ωB97X-D3(BJ) run on the transition state of the gas-phase oxidative addition PtCl2(CO)2 + GeH4 → PtH(GeH3)Cl2(CO)2, singlet path finished: unsigned imaginary frequency νi = 184 cm-1, sum of Hirshfeld charges on the atoms of the first reactant = -0.07 e